Calculated properties

crystal  space group  case  functional  result  observed
orthorhombic CoNi3Si4  Pmc2_1, #26  -4.5% biaxial strain parallel to (001)  PBEsol  volume 11.2 Å³/atom  -
CoZr4N5  I4/m  spins ferromagnetic  PBEsol  formation energy -1.48 eV/atom  -
orthorhombic V2CrSi6  C222, #21  +3% biaxial strain parallel to (100)  r2SCAN  volume 12.8 Å³/atom  -
MoO3-II  -  -  r2SCAN+rVV10  onset of strong absorption (10 per μm) 3.391 eV; reflectance at 589 nm 20.49 %; refractive index at 589 nm 2.654; extinction coefficient at 589 nm 0.000; refractive index at 193 nm 1.594; extinction coefficient at 193 nm 1.304  MoO3 (Pnma): refractive index = 2.3